Task: estimate the r²SCAN with HSE06's shift result for amorphous hafnium magnesium lanthanum oxide (Mg/(Hf+Mg+La) = 0.13, La/(Hf+Mg+La) = 0.05) (remark: a learned potential made the glass).
Answer: computed Tauc gap 5.634 eV and index of refraction at 633 nm 2.057